Computed values

Crystal; Case; Method; Remark; ΔG(separated reactants → Int2) at 25 °C, with the bond still intact and a new ligand other than water on the metal [kJ/mol]
aqueous GaCl2(H2O)-SbH2 + HF reaction (Ga–Sb cleavage, GaSb cluster model); 3 additional explicit H₂O, etchant at 1 mol L⁻¹, path starting with binding of the new group at the metal center; ωB97M-V/SMD//B3LYP-D4; "this method missed its lab check; includes the metal's uptake of water; the metal may hold too few waters"; 29.3